Simulation summary

HLE17 gives the (110) facet of Bi3Pt2Mg8 (Cmmm, No. 65) (15.3 Å thin film) a calculated electronic band gap of 0.00 eV.
DFT (PBEsol) gives Na2Te2O7 (Imma) a calculated electronic band gap of 0.85 eV.
hybrid DFT (HSE06) predicts that ScIn3S6 (P21/m) has a calculated electronic band gap of 2.11 eV.
HSE06+D3(BJ) predicts that a sheet of InSnTe (R-3m) (1 layer) has a calculated electronic band gap of 0.86 eV.
hybrid DFT (HSE06) gives the (100) facet of Cu2La4O (I4/mmm, No. 139) (9.8 Å thin film) a calculated electronic band gap of 0.00 eV.
hybrid DFT (HSE06) gives the (010) surface of Pb4SSeTe2 (C2/m) (11.0 Å film) a calculated electronic band gap of 0.67 eV.
HSE12 gives the (11-20) facet of HfZnN2 (P3m1, No. 156) (8.1 Å thin film) a calculated electronic band gap of 3.36 eV.
hybrid DFT (HSE06) gives the (101) facet of Ta4HfSi3 (I4/mcm, No. 140) (4.5 Å thin film) a calculated electronic band gap of 0.00 eV.
hybrid DFT (HSE06) predicts that Pb2SnTeO4Br2 (Amm2, No. 38) has a calculated electronic band gap of 2.26 eV.
hybrid DFT (HSE06) predicts that the (11-20) facet of InTi4SiC2 (P-6m2, No. 187) (7.7 Å thin film) has a calculated electronic band gap of 0.00 eV.
DFT-LDA gives Pt5Mn (Cmmm, No. 65) a calculated electronic band gap of 0.00 eV.
hybrid DFT (HSE06) gives the (100) facet of GaNi3Pt4 (I4/mmm, No. 139) (7.7 Å thin film) a calculated electronic band gap of 0.00 eV.
hybrid DFT (HSE06) predicts that the (100) facet of Rh3ScY2 (Cmmm, No. 65) (9.4 Å thin film) has a calculated electronic band gap of 0.00 eV.
MVS gives the (110) surface of FeCo2Pt (P4mm) (7.4 Å film) a calculated electronic band gap of 0.00 eV.
hybrid DFT (HSE06) predicts that Pd5Ag2Au2Sn3 (Imm2) has a calculated electronic band gap of 0.00 eV.
hybrid DFT (HSE06) gives Pb4Cs4I3Cl9 (Pm, No. 6) a calculated electronic band gap of 3.50 eV.